DFT results

Crystal	Space group	Case	Functional	Remark	Volume [Å³/atom]
KCo2SbAs	I4mm	-	PBEsol	-	20.5
In$_{4}$ScYAs$_{5}$N	P3m1	-	PBEsol	-	26.5
NbSSe	P-6m2	P-6m2 order with 30% unlike pairs	GFN1-xTB (tight binding)	-	16.5
MoAlGe	P3$_{2}$12	biaxial ε$_{∥}$ = -1.2%, (0001) plane	PBEsol	-	14.5
InBSeF$_{4}$	F$\bar{4}$3m	-	PBE	-	14.5
YNi2B2C	I4/mmm	-1% uniaxial strain along [001]	MACE-MPA-0 (machine-learned potential)	-	10.8
PtNiCu$_{2}$Al$_{4}$	Pmmm	biaxial ε$_{∥}$ = -2%, (001) plane	MACE-MPA-0 (machine-learned potential)	doubtful: it relaxed to a cell whose proportions differ from the given one's by over 8%	13.2
Pb$_{2}$HfSnO$_{6}$	P4/m	-	MACE-MPA-0 (machine-learned potential)	-	14.1